Computed values

## Fe7Ni (Pmmm), (001) biaxial strain, ε = -2.25%
MACE-MPA-0 (machine-learned potential) results
atomic volume: 11.5 Å³/atom